DFT results

formula, symmetry, system, functional, remark, result
O₆Pb₂TiZr, No. 160, "Ru atom occupying a Ti lattice site, Δμ_i = 0 for all elements, relative to the elemental phases", rev-vdW-DF2 with HSE06 band edges, not checked against measurements, formation energy with Fermi level in mid gap 7.04 eV; most stable charge with Fermi level in mid gap 0.00 e
gaseous GaBr3(thf), -, name: tribromo(tetrahydrofuran)gallium, PBE0-D3(BJ)//ωB97X-D3(BJ), not checked against measurements, vertical ionization energy 9.52 eV; adiabatic ionization energy 9.09 eV; adiabatic electron affinity (the anion is in loosely held pieces) 1.24 eV; anion vertical detachment energy (the anion is in loosely held pieces) 3.34 eV